{"formula": "Sr2CuF6", "sg": "Cmce", "xc": "r²SCAN", "Cu magnetic moment [μB]": 0.76}
{"formula": "NiBa4", "sg": "Fdd2", "xc": "r²SCAN", "Ni magnetic moment [μB]": 0.12}
{"formula": "In2La", "sg": "Imma", "xc": "r²SCAN", "La magnetic moment [μB]": 0.16}
{"formula": "Sc4La2Ge3O2", "sg": "I4/mmm", "xc": "r²SCAN", "La magnetic moment [μB]": 0.13, "Sc magnetic moment [μB]": 0.06}
{"formula": "PtCuF6", "sg": "P-1", "xc": "r²SCAN", "Cu magnetic moment [μB]": 0.77}
{"formula": "ZnPtBa6", "sg": "P-31c", "xc": "r²SCAN", "Zn magnetic moment [μB]": 0.07}
{"formula": "SnAuZr4C2", "sg": "P-6m2", "xc": "r²SCAN", "Au magnetic moment [μB]": 0.04}
{"formula": "PuInNa2I6", "sg": "R3", "xc": "r2SCAN+U", "Pu magnetic moment [μB]": 4.94}